Computed values

crystal & symmetry & method & calculated bandgap energy [eV] \\
\hline
K4Zr5O12 & P-3m1 & HSE06 hybrid DFT & 4.64 \\
Mg3ZnS4 & P-43m & r2SCAN+rVV10 & 3.56 \\